1. ZnCdSe (Zn fraction 0.375)/Hg0.125Zn0.5625Cd0.0625Mg0.25Se interface, pseudomorphic on InP(001): HSE06 + spin-orbit coupling CBM of Hg0.125Zn0.5625Cd0.0625Mg0.25Se relative to Zn0.375Cd0.625Se 0.224 eV, VBM of Zn0.375Cd0.625Se relative to Hg0.125Zn0.5625Cd0.0625Mg0.25Se 0.0773 eV, calculated energy gap of Zn0.375Cd0.625Se 1.62 eV, calculated energy gap of Hg0.125Zn0.5625Cd0.0625Mg0.25Se 1.92 eV